Calculated properties

Formula; Symmetry; Case; Functional; Remark; Ionization energy [eV]
Bi3SbTe6; Cm; sheet, 2 layers; r²SCAN+D3(BJ)-ATM; doubtful; 5.0